DFT results

AgCuFe2O4 (P-6m2) was studied in PBEsol (remark: without LO-TO splitting), where its highest optical phonon frequency at Γ equals 684 cm^-1.
Li2TiF6 (Fm-3m) was studied in PBEsol, where its median optical excitation energy equals 8.642 eV.
Within r2SCAN+D4, AgZn2AlO4 (I-42m) is found to have a volume per atom of 12.0 A^3/atom.
MnPtCu2 (I4/mmm) (uniaxial strain ε = +1.5% along [110]) was studied in PBEsol+DMFT, where its largest long-lived d-shell local moment in the paramagnetic state equals 3.798 Bohr magnetons and its largest instantaneous d-shell magnetic moment equals 3.909 Bohr magnetons.
Ag2HgSnSe2Te2 (Fmm2) was studied in LDA, where its density of states N(E) averaged over approximately E_F ± 0.4 eV equals 0.173 states/eV per atom.
Within SCAN+rVV10, Cd2HgZnSe3S (Pmm2) (+2.4% biaxial strain in the (001) plane, other dimensions held) (remark: doubtful: the cell isn't fully relaxed) is found to have a total energy per atom referenced to zero strain of 10.46 meV per atom and an average of the two in-plane principal stresses (tension taken as positive) of 2.743 GPa.
Within r2SCAN+D4, RbKBaSrI6 (R3) is found to have a harmonic average of the effective mass of holes over crystal directions of 1.118 m₀.
Within r2SCAN, Fe2Sb2O7 (C2/m) (using the Fe2As2O7 cell parameters) (remark: doubtful: it relaxed to a cell whose proportions differ from the given one's by over 8%) is found to have a magnetic moment of 0.75 μB per atom.
Experimentally, PdSe2 (distorted pyrite-type orthorhombic, Pbca) at ambient pressure has a density of 6.77 g/cm³. 1T-PdSe2 (external pressure of 5 GPa) was studied in PBEsol, where its unit cell dimension a equals 3.703 Å, its lattice constant c equals 4.580 Å, its density equals 8.072 g/cc, its mean NN distance equals 2.494 Å, its distance from palladium to the closest atom in its first coordination shell equals 2.494 Å and its longest Pd bond length in the first coordination shell equals 2.494 Å.
Within r2SCAN, Sn4Ge7C (P3m1) (remark: without LO-TO splitting) is found to have a highest optical phonon frequency at Γ of 574 cm^-1.
Cu3Ti (Fm-3m) was studied in PBEsol (remark: without LO-TO splitting), where its highest optical phonon frequency at Γ equals 274 cm^-1.
WTaGe2Si2 (Amm2) was studied in r2SCAN, where its electron-phonon resistivity at 300 K equals 13.9 μΩ cm.
Within r2SCAN, SrFeCoSi2 (I-4m2) (biaxially strained by +0.75% in the (001) plane) (remark: without LO-TO splitting) is found to have a highest optical phonon frequency at Γ of 417 cm^-1.
Within HSE06, Rh2ZnSi (P4/mmm) is found to have a compression modulus of 203 GPa.
Within mBEEF, Cs4SnPbSb4 (I222) is found to have a heat of formation of -0.45 eV/atom.
Within PBEsol, Mg2Cd3S5 (R-3m) (+2% biaxial strain in the (10-10) plane) (remark: without LO-TO splitting) is found to have a highest optical phonon frequency at Γ of 350 cm^-1.
KLiBe2As2 (P-3m1) was studied in PBEsol, where its m_e* equals 0.43 m₀.
ZnIn2O4 (Cmcm) was studied in r2SCAN+D3(BJ)-ATM, where its volume per atom equals 11.6 A^3/atom.
Nb2Mo3Al (R-3m) was studied in r2SCAN, where its phonon contribution to the basal-plane electrical resistivity at 300 K equals 16.64 μΩ cm, its e-ph resistivity at 300 K (I ∥ c) equals 19.06 μΩ cm, its electron-phonon coupling strength λ equals 0.278 and its electronic mean free path at T = 300 K equals 8.498 nm.
NbVO5 (Pmn2_1) was studied in HSE06+D3(BJ), where its volume per atom equals 12.8 A^3/atom.
LiZrAsO5 (C2/c) was studied in r2SCAN, where its m_e* equals 0.64 m₀.
Sr2Hf3O8 (C2/m) was studied in HSE06, where its heat of formation equals -3.45 eV/atom.
TiRuCoGa (F-43m) (external pressure of 4 GPa) was studied in BEEF-vdW, where its density of states N(E) averaged over approximately E_F ± 0.2 eV equals 0.143 states/eV per atom.
Li3MgZn6Al2 (R3m) was studied in PBEsol, where its volume per atom equals 15.8 A^3/atom.